{"formula": "4H-SiC", "sg": "P63mc", "case": "Ta on Si's site, 4H polytype, charge +1, on the Si site with 4 C at 1.88 to 1.89 Å", "xc": "r²SCAN", "mean Bader charge per atom for 4 C atoms lying 2.0 Å from the defect center [e]": -2.44, "Bader charge on a single C atom at 3.1 Å from the defect centre [e]": -2.72, "mean Bader charge per atom for 9 Si atoms lying 3.1 Å from the defect center [e]": 2.74, "mean Bader charge per atom for 3 Si atoms lying 3.2 Å from the defect center [e]": 2.73}